| crystal | symmetry | case | method | remark | result |
|---|---|---|---|---|---|
| Cd₂ZnTe₃ | Cc | - | r2SCAN+rVV10 | - | rms displacement at 298 K (Cd, a) 0.148 Å; rms displacement at 298 K (Cd, b) 0.146 Å; rms displacement at 298 K (Cd, c) 0.150 Å; rms displacement at 298 K (Zn, a) 0.136 Å; rms displacement at 298 K (Zn, b) 0.136 Å; rms displacement at 298 K (Zn, c) 0.135 Å |
| AuIn₄ | Ccce | - | r2SCAN | - | energy above hull 32 meV/atom |
| Y₈IrAu₂ | C2/m | - | r2SCAN | - | field gradient Vzz (Ir) -9.45 ×10²¹ V/m²; field gradient's asymmetry (Ir) 0.44; quadrupole coupling size (Ir) 187 MHz; highest NQR line (Ir) 96.2 MHz; field gradient Vzz (Au) -21.5 ×10²¹ V/m²; field gradient's asymmetry (Au) 0.54 |
| Ba₈RhAu₂Sb | P2/m | 197Au Mössbauer resonance | r2SCAN | - | quadrupole splitting (Au) 0.85 mm/s; field gradient Vzz (Au) 7.11 ×10²¹ V/m²; field gradient's asymmetry (Au) 0.88 |
| PtAg5Zn6 | Immm | - | r2SCAN | - | field gradient Vzz (Pt) 2.06 ×10²¹ V/m²; field gradient's asymmetry (Pt) 0.29 |
| GaAlSb₂ | P4̄m2 | Sb antisite on the Ga site | DD-RSH-CAM | further charges may be stable | zero phonon line (hole capture at charge 0) 0.67 eV; relaxation energy (hole capture at charge 0) 0.10 eV; mean phonon energy (hole capture at charge 0) 23 meV; emission peak if radiative (hole capture at charge 0) 0.57 eV; emission width at 300 K (hole capture at charge 0) 0.18 eV |
| TiCoNi₂ | Amm2 | - | r2SCAN+SOC | - | magnetic anisotropy constant 0.12 MJ/m³; magnetic anisotropy energy 0.033 meV per magnetic atom; magnetic anisotropy field 1.3 T; magnetic hardness parameter 1.63; bound on the energy product 11 kJ/m³ |
| Ge₄As₂Te₇(0001) [R3̄m]/LaAlO₃(0001) [R3̄c] interface | - | - | r2SCAN+rVV10 with HSE06 band edges | this method missed its lab check | conduction offset (film less substrate) -2.20 eV |
| CaCu₃Sn₄O₁₂ | Im3̄ | at 300 K | r2SCAN | - | lattice thermal conductivity in 100 nm grains 4.0 W/(m K); isochoric heat capacity 2.85 MJ/(m³ K); heat capacity weighted anharmonic linewidth percent of frequency 2.5; cubic forces at classical thermal displacements percent of harmonic 15 |
| CsUS₂ | P6₃/mmc | - | r2SCAN+rVV10 | - | volume 30 Å³/atom |
| luzonite-type In₃GaAs₄ | P4̄3m | In self-interstitial | r2SCAN+rVV10 with HSE06 band edges | further charges may be stable | transition level above valence band (+3/+2) 0.02 eV; transition level below conduction band (+3/+2) 0.56 eV; transition level above valence band (+2/+1) 0.24 eV; transition level below conduction band (+2/+1) 0.34 eV; transition level above valence band (+1/0) 0.58 eV; transition level below conduction band (+1/0) 0.00 eV |
| La₂Pt₃AuAs₄ | P4̄m2 | - | r2SCAN | - | quadrupole coupling size (Au) 66.3 MHz; highest NQR line (Au) 33.1 MHz |
| scheelite-type LuVO₄ | I4₁/a | Cl on the O site, in the growth that favours it most | r2SCAN with HSE06 band edges | further charges may be stable | formation energy with Fermi level in mid gap 0.95 eV |
| Y₃IrPt₂In₃ | P6̄2m | - | r2SCAN | - | field gradient Vzz (Pt) 31.1 ×10²¹ V/m²; field gradient's asymmetry (Pt) 0.00 |
| Ag₂MnAlSe₄ | I4̄ | - | r2SCAN+SOC | - | orbital moments (spins along c, Mn) 0.018 μB; orbital moments (spins along c, Se) 0.010 μB; orbital moments (spins along a, Mn) 0.022 μB; orbital moments (spins along a, Se) 0.011 μB |
| TaAuAl | P4/nmm | - | r2SCAN | - | quadrupole coupling size (Au) 274 MHz; highest NQR line (Au) 137 MHz |
| C₁₇H₁₅ClN₂O₅ | P1̄ | - | r2SCAN+rVV10 shifted to the HSE06 gap | - | Abbe number 9.0 |
| Hf3SiO8 | I-42m | Hf on Si's site, in the growth that favours it most | r2SCAN with HSE06 band edges | further charges may be stable | formation energy with Fermi level in mid gap 0.55 eV |
| Zr₄IrCu | I422 | 193Ir Mössbauer resonance | r2SCAN | - | quadrupole splitting (Ir) -1.48 mm/s; field gradient Vzz (Ir) -9.59 ×10²¹ V/m²; field gradient's asymmetry (Ir) 0.00 |
| amorphous As14Te86 | - | - | r2SCAN+rVV10 | - | density 5.522 g/cm³; mean bond length 2.752 Å |
| hexagonal BaAl2O4 | P63 | La on Ba's site, site 2a at 0 0 0, in the growth that favours it most | r2SCAN with HSE06 band edges | further charges may be stable | formation energy with Fermi level in mid gap -0.83 eV |
| Cu₂CdGeSe₂S₂ | Fmm2 | - | HSE06+SOC | - | undoped carriers of each sign (600 K) 2e+14 per cm³; undoped carriers of each sign (900 K) 2.1e+16 per cm³ |
| Cs₂Hg₂SnI₄ | I4/mmm | - | r2SCAN+rVV10 | - | quadrupole coupling size (Hg) 127 MHz; highest NQR line (Hg) 63.6 MHz |
| LiBa2ReN4 | P21/m | O on N's site, site 2e at 0.37 0.25 0.03, in the growth that favours it most | r2SCAN with HSE06 band edges | further charges may be stable | formation energy with Fermi level in mid gap -0.17 eV |
| KHg₂F₇ | Cmmm | - | r2SCAN | - | field gradient Vzz (Hg) 11.2 ×10²¹ V/m²; field gradient's asymmetry (Hg) 0.43 |
| ferroelectric orthorhombic ZrO₂ | - | Ru on the Zr site | r2SCAN with HSE06 band edges | - | zero phonon line (hole capture at charge -1) 2.90 eV; relaxation energy (hole capture at charge -1) 0.81 eV; mean phonon energy (hole capture at charge -1) 64 meV; lower bound on the Huang Rhys factor (hole capture at charge -1) 12.5; classical barrier to nonradiative capture (hole capture at charge -1) 1.36 eV; emission peak if radiative (hole capture at charge -1) 2.10 eV |
| Na2HfSi2O7 | P-1 | Nb on Hf's site, in the growth that favours it most | r2SCAN with HSE06 band edges | - | formation energy with Fermi level in mid gap -0.39 eV |
| YP5 | P21/m | - | HSE06+SOC | - | undoped conductivity over relaxation time (300 K) 1.8e-06 ×10¹⁸ per Ω m s |
| Rh₈PdPt₂ | C2/m | - | r2SCAN | - | field gradient's asymmetry (Pd) 0.75; field gradient Vzz (Pt) -0.97 ×10²¹ V/m²; field gradient's asymmetry (Pt) 0.73 |
| PtAg2Au6 | C2/m | - | r2SCAN | - | field gradient Vzz (Pt) -0.87 ×10²¹ V/m²; field gradient's asymmetry (Pt) 0.78 |
| Ca2LaNbO6 | R3 | Ti on Nb's site, in the growth that favours it most | r2SCAN with HSE06 band edges | - | formation energy with Fermi level in mid gap 0.30 eV |
| Ba₈Ag₂AuN | P2/m | - | r2SCAN | - | field gradient Vzz (N) -0.76 ×10²¹ V/m²; field gradient's asymmetry (N) 0.29; quadrupole coupling size (N) 0.376 MHz; highest NQR line (N) 0.309 MHz |